According to scalar-relativistic r²SCAN, the isolated neutral He–Bi diatomic system (pair potential normalized to the Coulomb repulsion of the bare nuclei, lowest electronic state obtained) (remark: not checked against measurements) has a screening function (0.1 Å apart) of 0.420, a screening function (0.125 Å apart) of 0.357, a screening function (0.15 Å apart) of 0.305, a screening function (0.2 Å apart) of 0.227, a screening function (0.25 Å apart) of 0.176 and a screening function (0.3 Å apart) of 0.141. At the scalar-relativistic r²SCAN level, the isolated neutral Ga–Pd diatomic system (pair potential normalized to the Coulomb repulsion of the bare nuclei, lowest electronic state obtained) (remark: not checked against measurements) shows a screening function (0.3 Å apart) of 0.130, a screening function (0.35 Å apart) of 0.102, a screening function (0.4 Å apart) of 0.0808, a screening function (0.45 Å apart) of 0.0656, a screening function (0.5 Å apart) of 0.0524 and a screening function (0.6 Å apart) of 0.0330. At the scalar-relativistic r²SCAN level, the isolated neutral Au–Pb diatomic system (pair potential normalized to the Coulomb repulsion of the bare nuclei, lowest electronic state obtained) (remark: not checked against measurements) shows a screening function (1 Å apart) of 0.00431 and a screening function (1.1 Å apart) of 0.00305. At the scalar-relativistic r²SCAN level, an isolated pair of neutral Na and Bi atoms (lowest electronic state found, the interaction energy over the bare nuclei's repulsion) (remark: not checked against measurements) shows a screening function (0.6 Å apart) of 0.0358, a screening function (0.7 Å apart) of 0.0251 and a screening function (0.8 Å apart) of 0.0181.